First-principles data

formula	symmetry	functional	result
K6MnS4	No. 186	r²SCAN+rVV10	hydrostatic pressure coefficient of the energy gap 38.4 meV/GPa; computed volumetric deformation potential of the energy gap -0.99 eV; computed dE_g^dir/d ln V -0.99 eV; log-log slope of magnetic moment versus volume 0.01; hydrostatic bulk modulus 25.7 GPa
LiLa2SbO6	P21/c	DFT (r2SCAN)	hydrostatic pressure coefficient of the energy gap 52.3 meV/GPa; computed volumetric deformation potential of the energy gap -5.00 eV; computed dE_g^dir/d ln V -6.44 eV; hydrostatic bulk modulus 95.6 GPa